Calculated properties

optPBE-vdW run on La2ReO5 (I4/m), (100) surface, 8.9 Å film finished: conduction band minimum below the vacuum level = 2.4 eV
r2SCAN+D3(BJ) run on cubic MgRh2Si (110) surface (Fm-3m), t_film = 8.4 Å finished: surface formation energy = 2.0 J/m2
r2SCAN+rVV10 run on BaNi3Zn2 (P6/mmm), neutral Zn vacancy, 36-atom cell, from the pure elements finished: formation energy E_f = 1.6 eV
r2SCAN run on LaIrSiP (P4/nmm), neutral P vacancy, 32-atom cell finished: density of electronic states g(E) within roughly 0.4 eV on either side of the Fermi level = 0.346 states/eV per atom
PBEsol run on triclinic In6N2PAs3 (P1), germanium-on-arsenic substitution (site 2 of 3), 1 out of 6 finished: length of lattice vector a = 3.902 Å, unit-cell parameter b = 7.085 Å, cell parameter along the c axis = 10.66 Å, ⟨d⟩ from the doped site to its 4 NNs = 2.621 Å, relative change in volume per atom = -0.210 %
HSE06 run on trigonal CdZn3Se2Te2 (P3m1), indium-on-cadmium substitution, 1 out of 4 (remark: doubtful: it includes the strain energy of another functional's geometry) finished: substitutional energy = 1.1 eV
PBEsol run on tetragonal Hf2VPd9 (P4/mmm), neutral vanadium on the palladium site (site 1 of 4), 24 atoms per supercell finished: density of electronic states g(E) within roughly 0.4 eV on either side of the Fermi level = 0.588 states/eV per atom, spin polarization around the Fermi energy = 25.05 %, maximum local spin moment = 0.986 Bohr magnetons
vdW-DF3-opt2 run on BaAg2Ge2 (I4/mmm) finished: density of electronic states g(E) within roughly 0.4 eV on either side of the Fermi level = 0.373 states/eV per atom
HSE12 run on monoclinic CsBeCl3 (110) surface (C2/m), t_film = 14.0 Å finished: IP = 7.7 eV
r2SCAN run on orthorhombic YMnGe (Pnma), neutral germanium vacancy, 24 atoms per supercell finished: mean outward NN displacement Δr around the defect = -0.007 Å, largest atomic shift in the host crystal = 0.127 Å
PET-MAD-S 1.6 (machine-learned potential) run on tetragonal YAg8 (I4/mmm) finished: G_Hill = 26.27 GPa, Young's modulus E in the Hill approximation = 71.40 GPa, elastic constant C11 = 123.5 GPa, elastic constant C12 = 51.45 GPa, elastic constant C13 = 74.78 GPa, elastic constant C33 = 113.0 GPa
HSE06 run on mullite-type Bi2Al4O9, zirconium-on-bismuth substitution, 1 out of 4 finished: calculated largest E_g near the Fermi energy = 3.210 eV, calculated HOMO-LUMO gap = 0.561 eV, total spin magnetic moment of the cell = 1 Bohr magnetons, maximum local spin moment = 0.393 Bohr magnetons
HISS run on MgTl2SiTe4 (I-42m), (100) surface, 12.5 Å film finished: calculated minimum direct energy gap = 1.484 eV
r2SCAN+D3(BJ) run on monoclinic MgY8S4 (C2/m) finished: density of electronic states g(E) within roughly 0.4 eV on either side of the Fermi level = 0.713 states/eV per atom
TPSS run on orthorhombic CaSn2O3 (Pnma), atomically thin sheet, layer number N = 1 finished: conduction band minimum below the vacuum level = 2.6 eV
HSE06 run on Ti2MoAu (Fm-3m), (110) surface, 6.7 Å film finished: work function = 4.5 eV